Calculations on Hf4MnNiP2 in Pm with r²SCAN yield a PDOS(EF) of hafnium 5d orbitals per eV per atom of Hf of 0.50, a PDOS(EF) of manganese 3d orbitals per eV per atom of Mn of 0.46, a PDOS(EF) of nickel 3d orbitals per eV per atom of Ni of 0.26 and a PDOS(EF) of phosphorus 3p orbitals per eV per atom of P of 0.081.